DFT results

- S-As glass (28 at.% As, balance S): a learned potential density 2.684 g/cm³, number density 36.686 atoms/nm³, mean coordination 2.277
- Zr-La-Al-Si-O glass (cation ratio Zr:La:Al:Si = 37:31:25:7): r²SCAN+rVV10 (remark: a learned potential made the glass) density 5.13 g/cm³
- In-Si-Ga-Sn-O glass (cation ratio In:Si:Ga:Sn = 41:24:22:13): r²SCAN+rVV10 (remark: a learned potential made the glass) density 5.34 g/cm³
- Y-Si-Mg-O glass (cation ratio Y:Si:Mg = 45:43:12): a learned potential density 3.851 g/cm³, number density 75.573 atoms/nm³, mean coordination of the cations 5.323
- amorphous Hf52Mg48 oxide: r²SCAN+rVV10 (remark: a learned potential made the glass) density 7.199 g/cm³, Young's modulus 143.669 GPa, mean coordination of the cations 5.681, mean bond length 2.075 Å, formation energy -3.411 eV/atom
- Co-B glass (24 at.% B, balance Co): r2SCAN (remark: a learned potential made the glass) density 8.29 g/cm³
- Si₃₄.₉Ti₂.₆O₃₇.₅N₂₅ glass: a learned potential density 2.692 g/cm³, number density 78.867 atoms/nm³, mean coordination of the cations 4.052
- Al-Hf-Si-Sc-O glass (cation ratio Al:Hf:Si:Sc = 32:31:26:11): r²SCAN+rVV10 (remark: a learned potential made the glass) density 5.09 g/cm³